Calculated properties

- M-type LuO4Ta, cobalt-on-tantalum substitution, site fraction 1/4: r²SCAN+rVV10 net spin magnetization integrated over the cell 2 μ_B, maximum site-projected spin moment 1.182 μ_B
- HfS6Zr2 [P-3m1, No. 164], neutral zirconium-on-hafnium antisite defect, supercell size: 36 atoms: HSE calculated largest eigenvalue gap in the neighborhood of the Fermi level 0.593 eV, calculated energy separation between the highest filled and lowest empty states 0.593 eV
- CaZr3N4 [P63/mmc], Ti substituting for Zr (site 2 of 2), 1 in 18: LDA (remark: doubtful: it includes the strain energy of another functional's geometry) substitution energy E_sub 0.6 eV
- Au9Mg2 (001) [C2/m, No. 12], thickness t = 18.7 Å: GGA-PBEsol N(E) within ~0.2 eV of E_F 0.289 states/eV per atom
- Ba2SrCaP2O [Immm]: SevenNet-0 (machine-learned potential) polycrystalline transverse sound velocity 2.270 km s⁻¹, θ_D from elastic constants 250.7 K
- PtRu2Ti3 (101) [P4/mmm, No. 123], thickness t = 11.7 Å: HSE (remark: doubtful: it includes the strain energy of another functional's geometry) surface energy 2.5 J/m^2
- In2La2NiPt3 [P3m1, No. 156]: GGA-PBEsol N(E) within ~0.4 eV of E_F 0.519 states/eV per atom
- MgPd6Ag5 [C2/m], neutral Pd vacancy (next to 7 Ag, 1 Mg and 4 Pd), 36-atom cell: r²SCAN mean outward NN displacement Δr around the defect -0.028 Å, largest displacement magnitude among host-lattice atoms 0.064 Å
- LiNbO3-type MgO3Ti (11-20) [R3c, No. 161], thickness t = 10.1 Å: LDA+U VBM depth below vacuum 7.0 eV
- AlSiY, (110) surface slab, about 7 Å thick, orientation given in the ordered crystal's axes, with gallium in place of the outermost aluminum: GGA-PBEsol average nearest-neighbor distance 2.590 Å, vertical distance between the top and bottom atoms 5.735 Å, distance from a substituted site to the nearest host atom in the film 2.444 Å
- F6Na2Ru [P-31m, No. 162], neutral sodium vacancy, supercell size: 27 atoms: WC N(E) within ~0.4 eV of E_F 0.451 states/eV per atom, spin polarization around the Fermi energy -99.86 %, net spin magnetization integrated over the cell 7 μ_B, maximum site-projected spin moment 1.635 μ_B
- AlMg5Pd [P4/mmm, No. 123], copper-on-magnesium substitution (14-fold site), site fraction 1/20: BEEF-vdW (remark: doubtful: it includes the strain energy of another functional's geometry) substitution energy E_sub 0.2 eV
- LiO6ScSi2 (001) [C2/c, No. 15], thickness t = 10.1 Å: HISS calculated direct band gap 5.688 eV
- CdS2SeTe3Zn5 [Cm, No. 8]: HSE formation energy per atom -0.7 eV/atom
- BiHSrZn (11-20) [P3m1, No. 156], thickness t = 13.5 Å: HSE calculated direct band gap 1.748 eV
- CGe2 [I41/amd, No. 141]: r²SCAN N(E) within ~0.4 eV of E_F 0.118 states/eV per atom
- Al2Co2Cu2HfTi [P-4m2, No. 115]: r²SCAN+SOC N(E) within ~0.4 eV of E_F 0.679 states/eV per atom
- La2O6U (11-20) [P-3m1, No. 164], thickness t = 7.8 Å: MGGAC CBM depth below vacuum 3.1 eV
- Br5CsRb4 (110) [I4/mmm, No. 139], thickness t = 3.5 Å: vdW-DF-C09 VBM depth below vacuum 5.3 eV
- S5TeZr3 [P31m, No. 157], isolated sheet, 1 monolayer: HSE06+D3 calculated direct band gap 2.034 eV
- ZrNi2Cu [I4/mmm], (100) surface, 5.7 Å film: LDA electron work function 4.2 eV
- Nb3Rh [Pm-3n], Mo substituting for Rh, 1 in 8: r²SCAN+rVV10 (remark: doubtful) substitution energy E_sub 1.2 eV
- Cu3SbTe3S [Cm]: r²SCAN calculated VBM–CBM gap 0.0 eV
- AlAs2In3Sb2 [Cm, No. 8], germanium-on-antimony substitution (site 1 of 4), site fraction 1/8: HSE calculated energy separation between the highest filled and lowest empty states 0.000 eV